Computed values

With DFT-PBE, we obtain for tetragonal ErIrRhSi2 (space group P4/nmm) a compression modulus of 171 GPa. With PBE0, we obtain for monoclinic BaBeO4Si (space group Cm) a calculated smallest valence-to-conduction band separation at the same k-point of 7.14 eV, a density ρ of 4.15 g/cc and an E_compound − E_competing phases of -8 meV per atom. As measured, MnF3 (C2/c) has a density of 3.701 g/cm³ (monoclinic, VF3 type, powder, 291 K, X-ray diffraction). With r²SCAN+U, we obtain for MnF3 (space group C2/c) a density ρ of 3.66 g/cc and an E_compound − E_competing phases of -81 meV per atom. With r²SCAN+U, we obtain for CoPd2F9 (space group C2) a magnetic moment per atom of 0.17 Bohr magnetons per atom. With r²SCAN+U, we obtain for monoclinic sodium hexafluorocobaltate(III) (space group P2_1/c) (no spin) an average volume per atom of 11.6 A^3/atom. With DFT-HSE06, we obtain for rhombohedral Al3O6Sc (space group R3) a calculated smallest valence-to-conduction band separation at the same k-point of 7.21 eV. Calculations on rhombohedral Cu2PRb (space group R-3m) with DFT-HSE06 yield a calculated bandgap energy of 2.37 eV. With DFT-HSE06, we obtain for tetragonal K2LiLuSb2 (space group P-4m2) a calculated bandgap energy of 2.04 eV. Calculations on tetragonal KMn2P2 (space group I4/mmm) with DFT-r2SCAN yield a density ρ of 3.35 g/cc, an E_compound − E_competing phases of -36 meV per atom, a cohesive energy per atom of 3.49 eV/atom and a N(EF) of 0.33 per eV per atom. Calculations on monoclinic AgSe5TlZr2 (space group P2_1/m) with DFT-HSE06 yield a calculated bandgap energy of 1.22 eV. Calculations on monoclinic O6SiTh2 (space group C2/c) with DFT-r2SCAN yield a magnetic moment per atom of 0.00 Bohr magnetons per atom. In the lab, AlKO4Si (P63) shows a formation enthalpy of -2111.8 kJ/mol, or -3.1268 eV/atom (kalsilite, 298 K). With DFT-HSE06, we obtain for low kalsilite (AlKO4Si) a formation energy of -2.90 eV/atom. With DFT-r2SCAN, we obtain for ZrPt2Zn (space group Fm-3m) a magnetic moment per atom of 0.00 Bohr magnetons per atom. Calculations on rhombohedral ordered InSe0.5S0.5 (space group R3m) with DFT-HSE06 yield a formation energy of -0.63 eV/atom. Calculations on monoclinic Ba4O11Sr2Ta2 (space group Cm) with DFT-r2SCAN yield an average volume per atom of 17.2 A^3/atom. With DFT-r2SCAN, we obtain for orthorhombic distrontium cerate (space group Pbam) a density ρ of 5.51 g/cc, an E_compound − E_competing phases of -36 meV per atom and a cohesive energy per atom of 6.04 eV/atom.